- lead zirconate (P4mm): rev-vdW-DF2 (remark: doubtful) D$_{calc}$ 7.846 g/cm³, lattice parameter c 4.266 Å [experiment: PbZrO3 (Pbam): density 8.3 g/cm³]
- Cs$_{2}$AgYCl$_{6}$ (Fm$\bar{3}$m), -2% isotropic strain within the (001) plane: GGA-PBEsol D$_{calc}$ 3.880 g/cm³, nearest-neighbor distance averaged over all atoms 2.806 Å, minimum first-shell distance around Cl 2.583 Å, longest Cl bond length in the first coordination shell 2.779 Å, out-of-plane strain normal to (001) 2.032 %
- MoTi$_{2}$Al$_{6}$ (C222): r²SCAN D$_{calc}$ 4.057 g/cm³, nearest-neighbor distance averaged over all atoms 2.651 Å, unit-cell parameter a 4.952 Å, b lattice parameter 8.483 Å, lattice parameter c 6.891 Å, average distance from the Mo site to its 10 nearest neighbors 2.754 Å
- Ba$_{2}$HfZrO$_{6}$ (Fm$\bar{3}$m), +0.5% isotropic strain within the (001) plane: GGA-PBEsol D$_{calc}$ 7.264 g/cm³, nearest-neighbor distance averaged over all atoms 2.256 Å, minimum first-shell distance around Zr 2.091 Å, longest Zr bond length in the first coordination shell 2.108 Å, out-of-plane strain normal to (001) -0.249 %
- face-centered cubic nickel: DFT-LDA D$_{calc}$ 9.725 g/cm³, nearest-neighbor distance averaged over all atoms 2.420 Å, unit-cell parameter a 3.422 Å, average distance from the Ni site to its 12 nearest neighbors 2.420 Å [experiment: density 8.8 g/cm³ (fcc, 298 K), a = 3.524 Å (fcc)]
- Pb2AsTaO6 (Pmm2): rev-vdW-DF2 D$_{calc}$ 8.700 g/cm³, nearest-neighbor distance averaged over all atoms 2.015 Å, unit-cell parameter a 4.056 Å, b lattice parameter 8.259 Å, lattice parameter c 4.366 Å, average distance from the As site to its 5 nearest neighbors 2.081 Å
- CaWO4 (I41/a): GGA-PBEsol D$_{calc}$ 6.229 g/cm³, nearest-neighbor distance averaged over all atoms 1.897 Å, unit-cell parameter a 5.223 Å, lattice parameter c 11.25 Å, average distance from the W site to its 4 nearest neighbors 1.793 Å [experiment: density 6.1 g/cm³ (scheelite, single crystal), a = 5.25, c = 11.39 Å (scheelite)]
- MgCdAl4O8 (F-43m): GGA-PBEsol D$_{calc}$ 4.390 g/cm³, nearest-neighbor distance averaged over all atoms 1.944 Å, unit-cell parameter a 8.261 Å, average distance from the Al site to its 6 nearest neighbors 1.935 Å
- W3MoTe8 (P-6m2): rev-vdW-DF2 D$_{calc}$ 9.076 g/cm³, nearest-neighbor distance averaged over all atoms 2.735 Å, unit-cell parameter a 3.535 Å, lattice parameter c 28.20 Å, average distance from the Te site to its 3 nearest neighbors 2.735 Å
- TaSi$_{2}$CGe$_{2}$ (Imm2): GGA-PBEsol D$_{calc}$ 6.242 g/cm³, nearest-neighbor distance averaged over all atoms 2.167 Å, unit-cell parameter a 3.081 Å, b lattice parameter 3.887 Å, lattice parameter c 17.52 Å, average distance from the Ta site to its 2 nearest neighbors 2.093 Å
- alpha-Ti$_{3}$C$_{2}$Si: r²SCAN D$_{calc}$ 4.498 g/cm³, nearest-neighbor distance averaged over all atoms 2.208 Å, unit-cell parameter a 3.070 Å, lattice parameter c 17.70 Å, average distance from the Si site to its 12 nearest neighbors 2.884 Å [experiment: density 4.53 g/cm³ (theoretical (X-ray) density), a = 3.07, c = 17.67 Å]
- La$_{2}$PbTiO$_{6}$ (P4/mmm): r²SCAN D$_{calc}$ 7.243 g/cm³, nearest-neighbor distance averaged over all atoms 2.162 Å, unit-cell parameter a 4.176 Å, lattice parameter c 8.268 Å, average distance from the Ti site to its 6 nearest neighbors 2.015 Å
- CsCl-type cesium bromide: GGA-PBEsol D$_{calc}$ 4.609 g/cm³, nearest-neighbor distance averaged over all atoms 3.679 Å, unit-cell parameter a 4.248 Å, average distance from the Cs site to its 8 nearest neighbors 3.679 Å [experiment: density 4.44 g/cm³ (Tl-activated scintillator), a = 4.287 Å (CsCl type, 288 K)]
- aluminum (P6/mmm): GGA-PBEsol D$_{calc}$ 2.667 g/cm³, nearest-neighbor distance averaged over all atoms 2.687 Å, unit-cell parameter a 4.601 Å, lattice parameter c 2.749 Å, minimum pair distance r$_{min}$ around Al sites 2.656 Å [experiment: Al (cubic, Fm-3m): density 2.7 g/cm³ (293 K)]
- Cd$_{3}$InScO$_{6}$ (R3m): GGA-PBEsol D$_{calc}$ 6.098 g/cm³, nearest-neighbor distance averaged over all atoms 2.155 Å, unit-cell parameter a 3.520 Å, lattice parameter c 45.15 Å, average distance from the Sc site to its 6 nearest neighbors 2.226 Å
- Ba$_{2}$CaTeO$_{6}$ (I4/m): DFT-LDA D$_{calc}$ 6.263 g/cm³, unit-cell parameter a 5.859 Å [experiment: Ba2CaTeO6 (perovskite-type, Fm-3m): density 6.04 g/cm³ (X-ray density)]